SrCaFeGeO₆ (P4/nmm)
functional: r2SCAN
formation energy per atom: -2.36 eV atom⁻¹

MnSiN2 (P63/mmc)
functional: SevenNet-l3i5 (machine-learned potential)
remark: not the ground state; doubtful: it relaxed to a cell whose proportions differ from the given one's by over 8%
formation energy per atom: -0.10 eV atom⁻¹

ordered GeSe₀.₅Te₀.₅ (Cm)
functional: r2SCAN-L
remark: doubtful: it includes the strain energy of another functional's geometry
formation energy per atom: -0.11 eV atom⁻¹

Fe₅PbAl₄ (P4/mmm)
functional: LDA
remark: doubtful: it includes the strain energy of another functional's geometry
formation energy per atom: -0.11 eV atom⁻¹